First-principles data

YGaN2 (space group R-3m, rhombohedral) by LAK → hole effective mass (harmonic mean over directions) 0.749 m_e
SrMg2Ni (space group Cmcm, orthorhombic) by PET-OMat-S (machine-learned potential) → V/N 24.1 Å³ per atom
Ga5Al2P4Sb3 (space group R3m, rhombohedral) by r²SCAN → lattice parameter a 4.070 Å, lattice constant c 70.18 Å, mass density 4.411 g cm⁻³, average nearest-neighbor distance ⟨d_NN⟩ 2.436 Å
Sc4Mn2Fe2Si3Ge (space group Pm, monoclinic) by HSE12 → net spin moment 1.12 μ_B/atom
PbWO4 (space group I41/amd, tetragonal) by vdW-DF2 → lowest zone-centre optic mode frequency (negative when imaginary) 41.81 1/cm
MgPd3 (space group Pmmn, orthorhombic) by WC → density of states within about 0.2 eV of the Fermi energy 0.781 states/eV per atom
SO2 (space group Aea2, orthorhombic), at p = 1 GPa by TM → electron band mass 2.52 m_e
AuSi4As2 (space group C2/m, monoclinic), same cell size and shape as AuSi4P2 by HSE03+SOC → computed band-gap energy 0.00 eV